Calculated properties

Compound, Space group, System, Theory, Remark, Result
PdFe3CuNi2, "P1, no. 1", -, DFT-r2SCAN, -, volumetric mass density 8.982 g/cm³; mean nearest-neighbour distance 2.487 Å; length of lattice vector a 4.432 Å; lattice parameter b 4.434 Å; unit cell dimension c 4.489 Å; average nearest-neighbor distance around Cu (CN = 12) 2.568 Å
Ir8Cu, "I4/mmm, no. 139", -, BLYP, -, mean density of states in a window of roughly ±0.2 eV centred on EF 1.147 states/eV per atom
(100)-oriented Rb2CdF2Cl2 surface, "I4/mmm, no. 139", thickness t = 4.6 Å, DFT-HSE06, -, surface energy 0.23 J m⁻²
(110)-oriented PtAu3 surface, "P4/mmm, no. 123", thickness t = 8.1 Å, TM, -, mean density of states in a window of roughly ±0.2 eV centred on EF 0.423 states/eV per atom
VNi2Al, "P4/mmm, no. 123", "Cu substitutional on Ni, 1 out of 16", r²SCAN+rVV10, -, ΔE_sub 0.75 eV
LiMn3S4F2, P-3m1, "Cl substituting for S (3-fold site), 1 in 12", rVV10, -, mean density of states in a window of roughly ±0.4 eV centred on EF 0.410 states/eV per atom; spin polarisation in the vicinity of the Fermi level 35.59 %; total spin moment per cell 34.95 μ_B; max. atomic spin moment ms 4.022 μ_B
ZrPtAl, "P-62c, no. 190", -, DFT-r2SCAN, "doubtful: the average over energy may be far from the value at the Fermi level itself, and can even change the other way", mean density of states in a window of roughly ±0.4 eV centred on EF 0.412 states/eV per atom
(010)-oriented ZrTiTe3 surface, "P21/m, no. 11", thickness t = 5.7 Å, DFT-HSE06, -, ionization potential 4.92 eV
Sr3ScTa2O9, "P-3m1, no. 164", -, DFT-PBEsol, -, mean density of states in a window of roughly ±0.4 eV centred on EF 0.183 states/eV per atom
Pb4S3Te, "Pm, no. 6", "neutral Te-on-S antisite (site 1 of 3), cell size N_atoms = 32", DFT-HSE06, -, calculated largest gap near EF 0.776 eV; calculated energy separation between the highest filled and lowest empty states 0.776 eV
(010)-oriented Ga3Al2N2Sb3 surface, "Cm, no. 8", thickness t = 7.7 Å, DFT-PBEsol, -, surface energy 0.17 J m⁻²
(001)-oriented CuZn2P2O8 surface, "P-1, no. 2", thickness t = 12.3 Å, DFT-PBEsol, -, total magnetic moment per atom 0.08 μ_B/atom
Sc3BPb, R-3m, "Al substituting for Pb, 1 in 7", DFT-HSE06, -, calculated energy separation between the highest filled and lowest empty states 0.000 eV
Pb5S2SeTe2, "C2/m, no. 12", -, DFT-PBEsol, -, softest optical mode frequency at q = 0 (negative if unstable) 30.23 cm-1
Ag4CdGe2S7, "Cc, no. 9", "P substitutional on S (site 2 of 7), 1 out of 14", DFT-HSE06, -, length of lattice vector a 17.53 Å; lattice parameter b 6.876 Å; unit cell dimension c 10.79 Å; avg. dopant–NN distance (4 neighbors) 2.388 Å; volume change per atom 0.506 %
(110)-oriented Sr2MgSn surface, "Fm-3m, no. 225", thickness t = 14.2 Å, DFT-PBEsol, -, work function 3.12 eV
Ca2LaYGa4Si2Ge2, C2/m, -, DFT-r2SCAN, -, mean density of states in a window of roughly ±0.4 eV centred on EF 0.336 states/eV per atom; mixing enthalpy with respect to C2/m Ca2LaYGa4Si4 and C2/m Ca2LaYGa4Ge4 3.523 meV atom⁻¹
AgAu3Hg2O8, P-1, -, MACE-MPA-0 (machine-learned potential), -, polycrystalline shear wave velocity 1.672 km s⁻¹; Debye temperature from elastic wave velocities 232.5 K
BaPo, Fm-3m, -, PET-MAD-S 1.6 (machine-learned potential), -, VRH shear modulus G 16.27 GPa; Hill Young's modulus EH 41.31 GPa; stiffness matrix element C11 68.51 GPa; stiffness matrix element C12 10.51 GPa; stiffness matrix element C44 10.83 GPa; Poisson's ratio νH in the Hill approximation 0.269
MgHgZn4Te6, "Cm, no. 8", "neutral interstitial Hg, 36-atom supercell, referenced to the pure elements", AM05, doubtful: it includes the strain energy of another functional's geometry, formation energy 1.22 eV
(100)-oriented Fe2Zr2CSi2 surface, "C2/m, no. 12", thickness t = 7.9 Å, PET-OMat-S (machine-learned potential), -, surface energy 2.69 J m⁻²
ScTaS4, P2/m, "Bi substituting for S (next to 2 Sc and 1 Ta), 1 in 16", rev-vdW-DF2, -, mean density of states in a window of roughly ±0.4 eV centred on EF 0.315 states/eV per atom
(100)-oriented W3Al8 surface, "C2/m, no. 12", thickness t = 4.5 Å, DFT-PBEsol, -, work function 4.14 eV
tantalum disilicide, "P3112, no. 151", "Ga substitutional on Ta, 1 out of 9", DFT-PBEsol, -, ΔE_sub 3.94 eV